PBEsol+U predicts that SrMnF6 in R-3m has a wavenumber of the lowest-lying optical phonon at the Brillouin zone centre (negative if imaginary) of -28.66 1/cm.

DFT (r2SCAN) gives Ag2Au3Sn3 in P63/mcm a wavenumber of the lowest-lying optical phonon at the Brillouin zone centre (negative if imaginary) of 19.04 1/cm.